{"formula": "rhodium monoxide", "sg": "P42/mmc, no. 131", "xc": "r²SCAN", "volume [Å³/atom]": 11.3}
{"formula": "MnPO3F", "sg": "P63mc, no. 186", "case": "compare: mixture", "xc": "LDA", "volume in LDA [Å³ per atom]": 11.47, "formation energy in LDA [eV per atom]": -2.247, "largest moment on an atom in LDA [μB]": 4.05}